Formula  Case  Theory  Sphere-integrated magnetic moment on the AlF fragment after 8.36 fs [μ_B]  Sphere-integrated magnetic moment on the AlF fragment after 19.22 fs [μ_B]  Sphere-integrated magnetic moment on the AlF fragment after 31.78 fs [μ_B]  Sphere-integrated magnetic moment on the AlF fragment after 54.12 fs [μ_B]  Sphere-integrated magnetic moment on the AlF fragment after 79.72 fs [μ_B]
F-modified Al(111) (4.8 F nm⁻² added to the bare surface)  recoil ejection of AlF from the surface, kick along the outward normal to the group AlF as a whole, which has 3 Al-F bonds to the surface and whose Al lies 1.63 Å below the highest atom, 0.83 nm² cell at 0 K, one trajectory after a recoil of 9.877 eV  r2SCAN molecular dynamics  0.00  0.00  0.33  0.00  0.00